{"formula": "KLaGeS₄", "sg": "P2₁", "xc": "r²SCAN+rVV10 and r²SCAN", "elastic stiffness C11 [GPa]": 62.6, "elastic stiffness C12 [GPa]": 13.4, "elastic stiffness C13 [GPa]": 14.7, "elastic stiffness C22 [GPa]": 52.3, "elastic stiffness C23 [GPa]": 9.7, "elastic stiffness C33 [GPa]": 39.3}
{"formula": "Ca₂MgP₂", "sg": "Cmc2₁", "xc": "DFT (r2SCAN)", "elastic stiffness C44 [GPa]": 34.7, "elastic stiffness C55 [GPa]": 44.1, "elastic stiffness C66 [GPa]": 39.7}